DFT results

Task: estimate the HSE06 ΔSCF result for a Si atom (bonded to 4 O at 1.61 to 1.67 Å; 3.8 Å from the defect's centre; 0.8 Å into the amorphous SiO2 from the interface) at interstitial O (charge +2; 1.8 Å into the amorphous HfO2 from the interface) in a stack of amorphous SiO$_{2}$ capped with amorphous HfO$_{2}$ (remark: atoms' shifts narrowly missed their lab check; one small model of the interface; includes a wider rearrangement of the stack; atoms move off their sites; the frozen core made Si's shifts 12% too large in test molecules).
Answer: silicon 2p binding energy minus its average over the interior of the amorphous SiO$_{2}$ lacking the defect 0.72 eV

Task: estimate the RPBE//r2SCAN+rVV10 result for the etch step (*O)2SiF2 + ClF3(g) → (*O)SiF3 + *OClF2 (ClF3 breaking the Si-O back bond) on a-SiO$_{2}$ with a surface fluorine concentration of 4.1 at./nm² (Si center, neighbors before reaction F (1.56 Å), F (1.58 Å), O (1.60 Å) and O (1.61 Å), scission of the 1.61 Å bond, 1.45 nm² cell) (remark: not checked against measurements; one patch of a glass that a learned potential made; one site of one small amorphous model; other bonds change too; the surface is metastable, as it has a lower form).
Answer: ΔE$_{rxn}$ (separated reactants → product, best site found) 0.36 eV

Q: What does r2SCAN on HSE06 geometries give for the Sn-O pair (Sn$_{Ga}$–O$_{As}$) in zinc-blende gallium arsenide in F$\bar{4}$3m (charge +1, spin 1/2, about C3v symmetry, nucleus: O with 3 Ga at 2.02 to 2.03 Å, part of the defect, 2.97 Å from the atom with the most spin) (remark: this charge is never the stable one)?
A: The eQV_zz/h at the ¹⁷O nucleus is 6.24 MHz and the Voronoi atomic spin population ρ is 0.102 electrons.

Task: estimate the HSE06 hybrid DFT result for the Y-C pair (Y$_{Hf}$–C$_{O}$) in baddeleyite-type hafnia (charge 0, spin 1/2, on the O site with 3 Hf at a mean 2.08 Å, about C1 symmetry, nucleus: Y with 6 O at 2.16 to 2.35 Å and 1 C at 2.83 Å, part of the defect, 2.83 Å from the atom with the most spin) (remark: the isotropic part lacks core polarization).
Answer: smallest-magnitude principal component of A(⁸⁹Y) 1.55 MHz, intermediate-magnitude principal component of A(⁸⁹Y) 1.96 MHz and ⁸⁹Y principal hyperfine coupling constant (largest in magnitude) 2.35 MHz

Q: What does r2SCAN ΔSCF on r2SCAN+rVV10 geometries give for a Ti atom (in Cl3Ti; bonded to 3 Cl, and to 2 O of the surface) of the adsorbed product of the step TiCl3* → TiCl2* + Cl* (earlier: TiCl4 dissociates at its bond to Cl) on clean ($\bar{1}$11) face of ZrO$_{2}$ in the monoclinic phase (θ = 0.75 nm⁻²) (remark: its lab check passed, but had no case like this; its calibration, in a metal, may not carry over; the product may have lower forms; less sure, as electrons probably drifted into a level that the hole pulls down; less sure for a transition metal in a compound)?
A: The E$_{B}$(Ti 2p3/2) (adsorbate-free surface E$_{vac}$ = 0, calibrated to one experimental line) is 462.84 eV.

Task: estimate the HSE06 hybrid DFT result for Si-site Zn in β-silicon nitride (charge-neutral, N↑ − N↓ = 2) (remark: its small supercell probably lowers the symmetry; the force constants are rough).
Answer: stretching force constant between zinc and each of its 2 nearest nitrogen atoms 12.0 eV/Å², k$_{stretch}$(Zn–N) for the 3rd nearest N 7.9 eV/Å² and spring constant along the line from zinc to the 4th closest nitrogen atom 5.6 eV/Å²

Task: estimate the DFT (PBEsol) result for the band of the symmetric Mo-O stretch of OH bonded to three Mo (one mode per cell) at the reacting site after the step H2O → OH* + H* (H2O dissociates at a bond to H) on clean Mo(110) surface (in-plane cell area of 1.1 nm²) (remark: the product may have lower forms).
Answer: ⟨d⟩ of the stretching bonds 2.161 Å

Task: estimate the ωB97M-V/SMD//B3LYP-D4 result for Ga–As bond oxidation in Ga(OH)$_{2}$(H$_{2}$O)-AsH$_{2}$ (GaAs cluster model) by aqueous H$_{2}$O$_{2}$ (1 further explicit water, etchant at 1 mol/L, a second alternative to the lowest path found, multistep oxidation) (remark: this method missed its lab check; probably too high, as this functional overestimates saddles with a long O-O bond; the metal has fewer neighbors than in many solids, so may react far more easily than its film; the metal may hold too few waters; ωB97M-V's barriers on metals are below measured ones).
Answer: Gibbs energy of activation at 25 °C taken as the largest increase from the reactants or any preceding minimum 119.7 kJ/mol

Task: estimate the r2SCAN meta-GGA result for interstitial H in amorphous In-Hf-Zn oxide (In:Hf:Zn = 3:1:2) (charge +1, as a hydroxyl whose O is bonded to Zn at 1.95 Å, In at 2.13 Å, with the next O 1.77 Å from H) (remark: a learned potential made the glass; this method's wavenumbers just missed their lab check).
Answer: O-H stretching frequency in the harmonic approximation 3279 1/cm, O-H bond length 0.986 Å and H Bader charge 0.61 e

Q: What does ωB97M-V//r2SCAN+rVV10 give for the reaction BH3(g) → BH2* + H* (dissociative adsorption) at two bonded surface atoms (bare C and bare C) on diamond (110) (H-terminated apart from the reacting site) (A = 1.07 nm² per surface cell) (remark: r2SCAN+rVV10 missed its lab check on barriers)?
A: The activation barrier from the adsorbed state is 0.04 eV, the apparent barrier referenced to separated reactants is -1.44 eV and the reverse barrier height E$_{b}$,rev is 1.93 eV.

Task: estimate the collision-limit rate theory on ωB97M-V//ωB97X-D3(BJ) result for the gas-phase ligand exchange ScHBr2 + BH3 → ScH2Br + BH2Br (remark: not checked against measurements; no saddle was found, and the real rate may be far lower; the pair may be trapped as a complex).
Answer: log10 per-collision reaction probability (upper bound, 100 °C, high-pressure limit) -18.4, log10 per-collision reaction probability (upper bound, 200 °C, high-pressure limit) -14.4, log10 per-collision reaction probability (upper bound, 300 °C, high-pressure limit) -11.8 and log10 per-collision reaction probability (upper bound, 400 °C, high-pressure limit) -9.9

Task: estimate the r2SCAN + transition-state theory with a kT/h prefactor result for V_O defect in the interface region of SiO$_{2}$ on Si(001) (5.9 Å into the amorphous SiO2 from interface 1, total charge 0, reaction: Si-Si + a free H atom → Si• + H-Si, or a bridge of H) (remark: one path at one site in one model; more than one step, with one saddle converged; r2SCAN's zero-point terms may not suit the hybrids; not checked against measurements).
Answer: zero-point-corrected log10 of the reverse reaction rate in s⁻¹ at 125 °C 2.4 and zero-point-corrected log10 of the reverse reaction rate in s⁻¹ at 400 °C 6.9

Q: What does PBEsol on r2SCAN+rVV10 geometries give for an orthorhombic (Pca2_1) ZrO$_{2}$(001) ferroelectric capacitor with W(110) electrodes at zero bias (8 cation planes thick, bcc W strained to fit the film, abrupt single-domain model, polarization counted from cubic fluorite, with 1/2 F added for each outermost cation at its top interface, polarized toward the top interface) (remark: not checked against measurements)?
A: The normal component of the electric field within the film (negative if directed against the polarisation) is 0.9 MV/cm.

Q: What does DD-r2SCAN give for Ti-site Os in rutile titanium dioxide in P4$_{2}$/mnm (total spin moment of 3 μB in the +1 charge state and 2 μB in the 0 charge state) (remark: depends on the cell's size)?
A: The (+/0) donor level above the valence band is 2.40 eV and the (+/0) donor level below the conduction band is 1.08 eV.

Task: estimate the optB86b-vdW result for a bilayer of α-In2Se3-type Ga2Te3 (fourfold side down) on α-In2Se3-type Ga2Te3 (fourfold side up) in AcBbA AbBcA stacking (registry given bottom first, anions in caps) (remark: not checked against measurements; rough, as the gap is nearly or fully closed; a layer's own planes slip at some shifts, so it may keep its form only by symmetry; sensitive to the choice of valence shells).
Answer: total energy with respect to the AcBbA BcCaB configuration 97.51 meV per unit cell and interlayer gap Δz between the interfacial atomic planes 4.212 Å

Task: estimate the r2SCAN meta-GGA result for a Zn atom (bonded to 4 O; 2.31 Å from the defect) at an O vacancy holding two H (charge +2; as one H on metal and a hydroxyl; the missing O was bonded to 1 In and 2 Zn; nearest metals Zn at 1.7 Å, In at 2.1 Å, Zn at 2.5 Å, In at 3.4 Å and In at 3.5 Å) in amorphous In-Zn oxide (In:Zn = 2:1) (remark: such values missed their lab check; a learned potential made the glass; the sign means little, as η is near 1).
Answer: zinc-67 quadrupolar coupling C_Q 24.5 MHz and asymmetry parameter of the nuclear quadrupole interaction 0.92

Task: estimate the r2SCAN meta-GGA result for rhodium aluminide (RhAl) in Pm$\bar{3}$m (under uniaxial tension along [110], all other stress components relaxed).
Answer: lowest vibrational frequency of a small supercell strained 7.5% in tension (rigid translations removed, imaginary shown as negative) 3.02 THz

Task: estimate the r2SCAN meta-GGA result for an O atom (bonded to 3 In and 1 Zn; 3.93 Å from the defect) at an O vacancy (charge 0; the missing O was bonded to 4 Zn; nearest metals Zn at 1.6 Å, Zn at 1.7 Å, Zn at 1.8 Å, Zn at 2.4 Å and Zn at 3.4 Å) in amorphous InZnO_x (In/Zn = 1/2) (remark: such values missed their lab check; a learned potential made the glass).
Answer: C_Q (e²qQ/h) of ¹⁷O -1.92 MHz and asymmetry parameter of the nuclear quadrupole interaction 0.81

Task: estimate the r2SCAN meta-GGA result for an H atom (neighbours Zn at 1.65 Å (which has 3 O), Ga at 1.73 Å (3 O); nearest O at 2.48 and 2.84 Å) at an O vacancy holding one H (charge 0; as H on metal; the missing O was bonded to 2 Ga and 1 Zn; nearest metals Ga at 1.7 Å, Ga at 1.8 Å, Zn at 2.0 Å, Zn at 3.8 Å and In at 3.8 Å) in a-InGaZnO$_{4}$ (remark: not checked against measurements; a learned potential made the glass; it may ionize in a larger cell; this form is never the stable one in HSE06).
Answer: isotropic hyperfine constant A$_{iso}$ of ¹H 245 MHz, principal ¹H hyperfine coupling constant of least magnitude 241 MHz, principal ¹H hyperfine coupling constant of intermediate magnitude 243 MHz and principal value of A(¹H) with the largest magnitude 249 MHz

Q: What does rev-vdW-DF2 give for the reaction Al(N(CH3)2)2* → Al(N(CH3)2)* + N(CH3)2* on Al-terminated θ-CuAl2(001) precovered with 13.7 O per nm² (1.46 nm² cell) (remark: the layer has a lower arrangement that the search missed; the saddle has no imaginary mode on a rigid slab; the surface itself rearranges; counts from the reactant's rearranged layer; may include a further rebuilding of the surface)?
A: The ΔZPE‡ (forward) is -0.05 eV.

Q: What does RPBE give for Mo vacancy in MoSi2 in I4/mmm (remark: the same calculation in r2SCAN missed its lab check on diffusion in compounds; a lower path may exist; uses lower magnetic states in which it wasn't relaxed; may not be converged with the cell's size)?
A: The E$_{a}$ for diffusion in the a–b plane, formation energy included, stoichiometric material at 300 °C is 7.42 eV and the activation enthalpy for diffusion parallel to c, ΔH$_{f}$ + ΔH$_{m}$, at stoichiometry and 300 °C is 9.06 eV.

Q: What does rev-vdW-DF2 give for the splitting of surface-bound Si$_{3}$H$_{8}$ into adsorbed SiH$_{3}$SiHSiH$_{3}$ and one hydrogen adatom on the silicon-terminated (112) face of tetragonal WSi$_{2}$ precovered with 14.5 fluorine atoms per square nanometer (in-plane cell area 1.24 nm²) (remark: this method missed its lab check on clean surfaces' barriers; the layer has a lower arrangement that the search missed; the surface itself rearranges; counts from the reactant's rearranged layer; the top may be too high, as its layer is in a higher form than the reactant's; may include a further rebuilding of the surface)?
A: The transition-state energy referenced to the vapour-phase reactant is 0.33 eV and the E$_{TS}$(covered) − E$_{TS}$(clean), both relative to the gas phase is 0.56 eV.

Task: estimate the PBE0-D3(BJ) on r2SCAN+rVV10 geometries result for the reaction W-O + HBr → W-Br + H-O of one molecule with one W-O bond in WO$_{3}$ (amorphous) (representative 1.69 Å W–O bond, attacked W with 5 O neighbours, leaving O with 1 W neighbours) (remark: not checked against measurements; a learned potential made the glass; its cells are open ones, with large voids; the search is unsure in glasses with a metal).
Answer: energy of the molecular precursor state relative to the gas-phase molecule plus the empty glass -0.51 eV

Task: estimate the r2SCAN-D4/SMD//B3LYP-D4 result for the aqueous oxidation of the Si-H bond of Si(OH)-H on an edge of a ten-atom cage cut from silicon and capped with H, as on a (100) face (a cluster model of silicon) by H2O2 with NH3 (3 further explicit waters, etchant at 1 mol/L, its parts already together, multistep oxidation) (remark: this method missed its lab check; the change with temperature is unreliable).
Answer: log10 k (Eyring, per bond, k in s⁻¹, 80 °C, 1 M preassociated etchant) 5.5